Computed values

[ωB97M-V//ωB97X-D3(BJ)] breakup of the free negative ion Co(O)H⁻ into CoO and H⁻ fragments (remark: not checked against measurements; the double hybrid and the other functionals disagree): ΔE of dissociation at 0 K = 4.06 eV
[ωB97M-V//ωB97X-D3(BJ)] the gas-phase dissociation SnFBr3⁺ → SnBr3⁺ + F (remark: not checked against measurements): ΔE of dissociation at 0 K = 2.16 eV
[ωB97M-V//ωB97X-D3(BJ)] gas-phase dissociation BuPO3H2⁺ (rearranged) → CH3CHCH2CH2P(O)(OH)2⁺ (rearranged) + H, parent molecule: butylphosphonic acid (remark: not checked against measurements): ΔE of dissociation at 0 K = 1.15 eV
[ωB97M-V//ωB97X-D3(BJ)] gas-phase dissociation La(SiH3)3⁻ → La(SiH3)2⁻ (rearranged) + SiH3 (remark: not checked against measurements): ΔE of dissociation at 0 K = 2.25 eV
[ωB97M-V//ωB97X-D3(BJ)] gas-phase fragmentation of the PtOBr⁻ anion to PtO⁻ and atomic bromine (remark: not checked against measurements): ΔE of dissociation at 0 K = 4.22 eV
[ωB97M-V//ωB97X-D3(BJ)] gas-phase dissociation In(EtCp)Me⁻ (rearranged) → In(EtCp) + CH3⁻ (remark: not checked against measurements): ΔE of dissociation at 0 K = 2.00 eV
[ωB97M-V//ωB97X-D3(BJ)] the gas-phase dissociation SO2H2⁺ → HSO2 + H⁺ (remark: not checked against measurements; the ion is at best metastable): ΔE of dissociation at 0 K = 4.71 eV
[ωB97M-V//ωB97X-D3(BJ)] the gas-phase dissociation IF5⁻ → IF4 + F⁻ (remark: not checked against measurements; unsure, as CCSD(T) disagrees): ΔE of dissociation at 0 K = 2.94 eV